{"formula": "(112̄0) MoTa₂HfC₃ surface", "sg": "R3m", "case": "d_slab = 4.7 Å", "xc": "r²SCAN", "N(E) within ~0.2 eV of EF [states/eV per atom]": 0.475}
{"formula": "(112̄0) Ni₂Ru₅ surface", "sg": "R3̄m", "case": "d_slab = 6.6 Å", "xc": "vdW-DF2", "N(E) within ~0.2 eV of EF [states/eV per atom]": 1.470}
{"formula": "(101̄0) Pt₂IrY₃Mg₃ surface", "sg": "P6̄2m", "case": "d_slab = 12.6 Å", "xc": "LDA", "N(E) within ~0.2 eV of EF [states/eV per atom]": 0.643}
{"formula": "ScSrP", "case": "thin film exposing the (100) face, thickness ≈ 10 Å, indices referred to the ordered cell, Sn substituted for the outermost Sc", "xc": "HSE12s+SOC", "N(E) within ~0.2 eV of EF [states/eV per atom]": 0.638}
{"formula": "Rh3Pt", "sg": "P63/mmc", "case": "(0001) surface, 4.4 Å film", "xc": "r²SCAN", "remark": "doubtful", "N(E) within ~0.2 eV of EF [states/eV per atom]": 1.551}
{"formula": "(100) Mo₂Ti₃WC₆ surface", "sg": "C2/m", "case": "d_slab = 9.2 Å", "xc": "PBEsol", "N(E) within ~0.2 eV of EF [states/eV per atom]": 0.450}
{"formula": "(110) Zn₅AgPt₄ surface", "sg": "P4/mmm", "case": "d_slab = 8.0 Å", "xc": "PBEsol", "N(E) within ~0.2 eV of EF [states/eV per atom]": 0.388}
{"formula": "(001) SnAuSb surface", "sg": "P2₁3", "case": "d_slab = 6.6 Å", "xc": "TM", "remark": "doubtful: the cells may differ in a second way, such as a distortion that only some of them made, so their differences needn't come from the stated change", "N(E) within ~0.2 eV of EF [states/eV per atom]": 0.290}
{"formula": "Sr2InSn", "sg": "Fm-3m", "case": "(110) surface, 8.5 Å film", "xc": "mBEEF", "N(E) within ~0.2 eV of EF [states/eV per atom]": 0.619}
{"formula": "(010) Ga₃Ag₃Ca surface", "sg": "P2₁/m", "case": "d_slab = 8.7 Å", "xc": "vdW-DF-C09", "N(E) within ~0.2 eV of EF [states/eV per atom]": 0.419}
{"formula": "(101̄0) Hf₆NO surface", "sg": "R3̄", "case": "d_slab = 8.0 Å", "xc": "HSE06", "N(E) within ~0.2 eV of EF [states/eV per atom]": 0.444}
{"formula": "(110) ZnBa₂ surface", "sg": "I4/mmm", "case": "d_slab = 11.5 Å", "xc": "HSE06", "N(E) within ~0.2 eV of EF [states/eV per atom]": 0.885}
{"formula": "(110) InZnPt surface", "sg": "F4̄3m", "case": "d_slab = 8.7 Å", "xc": "PBEsol", "remark": "doubtful: the k-mesh, or the interpolation on it, may be too coarse", "N(E) within ~0.2 eV of EF [states/eV per atom]": 0.444}
{"formula": "Fe2Ir", "sg": "C2/m", "case": "(001) surface, 5.8 Å film", "xc": "r²SCAN", "N(E) within ~0.2 eV of EF [states/eV per atom]": 0.772, "spin polarization near the Fermi level [%]": -47.22, "largest local magnetic moment (spin contribution) [μB]": 3.214}
{"formula": "(001) PtCoSi₂ surface", "sg": "P2₁", "case": "d_slab = 9.4 Å", "xc": "PBEsol", "N(E) within ~0.2 eV of EF [states/eV per atom]": 0.586}
{"formula": "InZnSc", "sg": "P6̄2m", "xc": "LDA", "N(E) within ~0.2 eV of EF [states/eV per atom]": 0.741}
{"formula": "VHf₂S₃Se₃", "sg": "Cm", "xc": "LDA", "N(E) within ~0.2 eV of EF [states/eV per atom]": 0.519, "spin polarization near the Fermi level [%]": 86.06, "largest local magnetic moment (spin contribution) [μB]": 1.187}
{"formula": "(001) Sn₄CuAu₂ surface", "sg": "C2/m", "case": "d_slab = 5.9 Å", "xc": "PBEsol", "N(E) within ~0.2 eV of EF [states/eV per atom]": 0.390}
{"formula": "(110) RhLaP surface", "sg": "I4₁md", "case": "d_slab = 7.2 Å", "xc": "r²SCAN", "N(E) within ~0.2 eV of EF [states/eV per atom]": 0.451}
{"formula": "NiYLa₂", "sg": "P4mm", "xc": "vdW-DF", "N(E) within ~0.2 eV of EF [states/eV per atom]": 1.339, "average Fermi velocity [10⁵ m/s]": 2.977}
{"formula": "(110) Sc₅Sb₄S surface", "sg": "I4/mmm", "case": "d_slab = 11.4 Å", "xc": "r2SCAN+SOC", "N(E) within ~0.2 eV of EF [states/eV per atom]": 0.259}
{"formula": "(010) ZrHf₂CN₂ surface", "sg": "Immm", "case": "d_slab = 11.4 Å", "xc": "r2SCAN+SOC", "N(E) within ~0.2 eV of EF [states/eV per atom]": 0.272}
{"formula": "Hf₃Si", "case": "thin film exposing the (111) face, ~7 Å thick, outermost Hf replaced by Ti", "xc": "PBEsol", "N(E) within ~0.2 eV of EF [states/eV per atom]": 1.470, "spin polarization near the Fermi level [%]": 4.02, "largest local magnetic moment (spin contribution) [μB]": 0.202}
{"formula": "(112̄0) CuNiSr₂ surface", "sg": "R3m", "case": "d_slab = 6.2 Å", "xc": "PBEsol", "N(E) within ~0.2 eV of EF [states/eV per atom]": 0.799}
{"formula": "(100) Ir₂BaBAs surface", "sg": "I4mm", "case": "d_slab = 7.9 Å", "xc": "r2SCAN+SOC", "N(E) within ~0.2 eV of EF [states/eV per atom]": 0.467}
{"formula": "Ba2Sr3Pd", "sg": "Immm", "case": "(100) surface, 11.0 Å film", "xc": "HSE06", "N(E) within ~0.2 eV of EF [states/eV per atom]": 0.881}
{"formula": "(311) CuAu₃ surface", "sg": "Pm3̄m", "case": "d_slab = 4.8 Å", "xc": "HSE06", "N(E) within ~0.2 eV of EF [states/eV per atom]": 0.220}
{"formula": "AuPtCa₂", "sg": "P2₁/m", "xc": "optB88-vdW", "N(E) within ~0.2 eV of EF [states/eV per atom]": 0.340}
{"formula": "(100) Nb₂LaKO₆ surface", "sg": "I4̄2m", "case": "d_slab = 5.6 Å", "xc": "PBEsol", "N(E) within ~0.2 eV of EF [states/eV per atom]": 0.472}
{"formula": "CoNi2Al2", "case": "(001) film, about 7 Å thick (on the ordered crystal's own axes), with Ag for the outermost Ni", "xc": "HSE06", "N(E) within ~0.2 eV of EF [states/eV per atom]": 0.224, "spin polarization near the Fermi level [%]": 15.65, "largest local magnetic moment (spin contribution) [μB]": 0.779}
{"formula": "AgInSn", "sg": "F-43m", "case": "(110) surface, 4.7 Å film", "xc": "PBEsol", "N(E) within ~0.2 eV of EF [states/eV per atom]": 0.477}
{"formula": "Mg2RuGa", "sg": "P63/mmc", "xc": "r2SCAN+SOC", "N(E) within ~0.2 eV of EF [states/eV per atom]": 0.504}